First-principles data

formula	system	functional	remark	reverse activation barrier from the separately adsorbed products [eV]
*HCOOH → *CHOH + *O on Mo(110) predosed with bromine to 5.3 atoms nm⁻²	1.12 nm² surface supercell	optB88-vdW//rev-vdW-DF2	the same calculation in rev-vdW-DF2 missed its lab check on clean surfaces' barriers; the layer rearranges into a higher form than its reference, and a lower one may exist; an adsorbed state may be short-lived; the barrier may be too high, as the path starts above the reactants' lowest state	1.16